Calculated properties

Within GGA-PBEsol, Y3ThP8 (space group Pm) is found to have a mean separation ⟨d⟩ between thorium and its 9 closest neighbors of 2.932 Å and a mean separation ⟨d⟩ between yttrium and its 9 closest neighbors of 2.878 Å.